Computed values

NiAs-type magnesium telluride in P6₃/mmc, #194, (11-20) facet, 10.5 Å film | PET-MAD-S 1.6 (machine-learned potential) | specific surface energy 0.48 J/m2
TiMoAlC in P63mc, (11-20) surface, 6.0 Å film | HSE (remark: doubtful: it includes the strain energy of another functional's geometry) | specific surface energy 2.76 J/m2
CsNa2TaS4 in I-42m, (100) surface, 10.8 Å film | TM (remark: doubtful: it includes the strain energy of another functional's geometry) | specific surface energy 0.30 J/m2
Sc-Hf-Ir-Pd compound ScHfIrPd in F-43m, #216, (110) facet, 4.6 Å film | PET-OMat-S (machine-learned potential) | specific surface energy 1.30 J/m2